First-principles data

1. Pt2TlSb (platinum thallium antimonide) [No. 187]: r2SCAN+rVV10 density ρ 14.36 g/cm³, formation energy with respect to competing phases 29 meV per atom, E_coh per atom 4.66 eV atom⁻¹, total density of states (TDOS) at E_F 0.40 per eV per atom
2. Na2ErCl4F [No. 71]: DFT (r2SCAN) density ρ 2.80 g/cm³, formation energy with respect to competing phases 68 meV per atom